We ran DFT-r2SCAN on the (010) surface of TiSnO4 [Cmmm] (13.4 Å film) (remark: doubtful: it includes the strain energy of another functional's geometry) and found that its γ_surf is 0.96 J/m².

When a (100)-oriented surface of orthorhombic PtTiSi2 [Pmn2_1, no. 31] (3.6 Å thick) is calculated with PET-MAD-S 1.6 (machine-learned potential), the γ_surf is 1.41 J/m².

We ran PET-MAD-S 1.6 (machine-learned potential) on a (010)-oriented surface of monoclinic ordered Al0.75Ga0.25P [Cm, no. 8] (5.8 Å thick) and found that its γ_surf is 0.94 J/m².

When a (10-10)-oriented surface of wurtzite mercury sulfide [P6_3mc, no. 186] (7.2 Å thick) is calculated with DFT-r2SCAN, the γ_surf is 0.19 J/m².

When a (110)-oriented surface of rock-salt lithium chloride (3.6 Å thick) is calculated with optB88-vdW, the γ_surf is 0.45 J/m².

We ran DFT-PBEsol on a (110)-oriented surface of tetragonal PdCoFe [I4mm, no. 107] (7.8 Å thick) and found that its γ_surf is 2.24 J/m².

When a (001)-oriented surface of monoclinic Pd2Pt3 [C2/m, no. 12] (4.4 Å thick) is calculated with WC (remark: doubtful: it includes the strain energy of another functional's geometry), the γ_surf is 2.25 J/m².

We ran DFT-PBE on a (10-10)-oriented surface of trigonal Nb2CN [P-3m1, no. 164] (5.2 Å thick) (remark: doubtful: it includes the strain energy of another functional's geometry) and found that its γ_surf is 2.17 J/m².

When a (010)-oriented surface of C54-titanium disilicide (8.1 Å thick) is calculated with DFT-PBE (remark: doubtful: it includes the strain energy of another functional's geometry), the γ_surf is 1.96 J/m².

When a (001)-oriented surface of orthorhombic CoWB [Pnma, no. 62] (6.6 Å thick) is calculated with DFT-PBEsol, the γ_surf is 4.33 J/m².

We ran DFT-PBE on a (001)-oriented surface of rock-salt scandium nitride (4.5 Å thick) and found that its γ_surf is 1.16 J/m².

We ran PET-OMat-S (machine-learned potential) on a (110)-oriented surface of cubic AlMn2Nb [Fm-3m, no. 225] (6.4 Å thick) and found that its γ_surf is 2.12 J/m².

When a (110)-oriented surface of fcc platinum (15.2 Å thick) is calculated with MACE-MPA-0 (machine-learned potential), the γ_surf is 2.07 J/m². When Pt (Fm-3m) is measured, the mean surface energy is 2.28 J/m² (solid at melting point).

When a (110)-oriented surface of cubic NiVSi [F-43m, no. 216] (3.8 Å thick) is calculated with DFT-PBEsol, the γ_surf is 2.24 J/m².

We ran TPSS on a (100)-oriented surface of orthorhombic silver selenide [P2_12_12_1, no. 19] (9.0 Å thick) (remark: doubtful: it includes the strain energy of another functional's geometry) and found that its γ_surf is 0.23 J/m².

We ran DFT-PBEsol on the (100) surface of Ga2AlPAs2 [I-4m2] (4.0 Å film) and found that its γ_surf is 0.64 J/m².

We ran DFT-PBE on the (100) surface of PtNi5 [Cmmm] (3.6 Å film) and found that its γ_surf is 2.09 J/m².

When the (110) surface of anatase-type ZrO2 [I41/amd] (5.6 Å film) is calculated with DFT-PBEsol, the γ_surf is 1.45 J/m². When ZrO2 (monoclinic, P21/c) is measured, the mean surface energy is 1.9 J/m² (surface enthalpy, derived from experimental data).

When a (11-20)-oriented surface of rhombohedral AlInNSb [R3m, no. 160] (7.9 Å thick) is calculated with PW91 (remark: doubtful: it includes the strain energy of another functional's geometry), the γ_surf is 0.26 J/m².

We ran MEAM (force field) on a (0001)-oriented surface of dhcp palladium (15.8 Å thick) and found that its γ_surf is 1.40 J/m². In experiments on Pd (fcc, Fm-3m), the mean surface energy is 2.1 J/m².

When a (100)-oriented surface of tetragonal SnPbSe2 [P4/nmm, no. 129] (6.5 Å thick) is calculated with DFT-PBE, the γ_surf is 0.35 J/m².

We ran PBE+D3(BJ) on a (100)-oriented surface of orthorhombic ordered GaP0.5Sb0.5 [Pmn2_1, no. 31] (8.3 Å thick) (remark: doubtful: it includes the strain energy of another functional's geometry) and found that its γ_surf is 0.62 J/m².

We ran revPBE on a (0001)-oriented surface of hexagonal TlMo3Te3 [P6_3/m, no. 176] (11.5 Å thick) (remark: doubtful: it includes the strain energy of another functional's geometry) and found that its γ_surf is 0.65 J/m².

When a (110)-oriented surface of tetragonal Ca3BN3 [P4/mmm, no. 123] (5.1 Å thick) is calculated with optB88-vdW (remark: doubtful: it includes the strain energy of another functional's geometry), the γ_surf is 0.87 J/m².

When a (001)-oriented surface of FeSi-type cobalt monogermanide (7.0 Å thick) is calculated with DFT-PBEsol (remark: doubtful: it includes the strain energy of another functional's geometry), the γ_surf is 1.61 J/m².

We ran DFT-r2SCAN on a (001)-oriented surface of orthorhombic NbTa2Ge6 [C222, no. 21] (20.4 Å thick) (remark: doubtful: it includes the strain energy of another functional's geometry) and found that its γ_surf is 1.89 J/m².

We ran MEAM (force field) on a (110)-oriented surface of tetragonal NiCo3 [P4/mmm, no. 123] (3.4 Å thick) and found that its γ_surf is 1.91 J/m².

We ran DFT-PBEsol on the (010) surface of Pt2GeSi [P21/m] (3.6 Å film) and found that its γ_surf is 1.14 J/m².

We ran DFT-PBEsol on a (010)-oriented surface of monoclinic dicopper tin trisulfide (17.2 Å thick) and found that its γ_surf is 0.50 J/m².

When the (100) surface of NdRh2Si2 [I4/mmm] (4.1 Å film) is calculated with MACE-MPA-0 (machine-learned potential), the γ_surf is 1.54 J/m².

We ran r2SCAN+D3(BJ) on a (11-20)-oriented surface of wurtzite aluminum phosphide [P6_3mc, no. 186] (7.7 Å thick) (remark: doubtful: it includes the strain energy of another functional's geometry) and found that its γ_surf is 1.08 J/m².

We ran CHGNet 0.3.0 (machine-learned potential) on a (100)-oriented surface of monoclinic FeNi [C2/m, no. 12] (4.1 Å thick) and found that its γ_surf is 1.26 J/m².